DFT results

Within ωB97X-D3(BJ), gaseous MoH(CO)5 (name: pentacarbonylhydridomolybdenum) is found to have a largest angle subtended at Mo by C and H of 147 degrees.